Simulation summary

BiS2 [C2/m] / r²SCAN+rVV10 / calculated minimum direct band gap 1.546 eV
monoclinic Mg2Sr3P4 [C2/m], on the lattice of Sr3Mg2As4 / DFT-HSE06 / calculated minimum direct band gap 0.557 eV
C6H5BrN2 [P-1] / LAK / calculated minimum direct band gap 2.276 eV
trigonal ordered Cd0.375Hg0.25Zn0.375S [P3m1], -1% uniaxial strain along [0001] / DFT-HSE06 / calculated minimum direct band gap 1.648 eV
tetragonal HgNa2GeS4 [I-42m] / evGW@r²SCAN / calculated minimum direct band gap 3.434 eV
BaSr2Zn3O6 [C2] / DFT-r2SCAN / calculated minimum direct band gap 2.739 eV
anhydrous phase B (Mg14Si5O24), +2% biaxial strain in the (001) plane, other dimensions held / mBJ / calculated minimum direct band gap 6.725 eV
C8H6N2O2S4 [P-1], at 4 GPa / rVV10 / calculated minimum direct band gap 0.763 eV
C28H30O2S2 [P-1] / DD-RSH-CAM / calculated minimum direct band gap 2.743 eV
tetragonal CClN [I4mm], at 2 GPa / r²SCAN+D3(BJ) / calculated minimum direct band gap 5.176 eV
monoclinic C2H12F6N2Si [C2/c] / evGW0@r²SCAN / calculated minimum direct band gap 11.81 eV
LaOH [R-3m] / RS-DDH / calculated minimum direct band gap 5.287 eV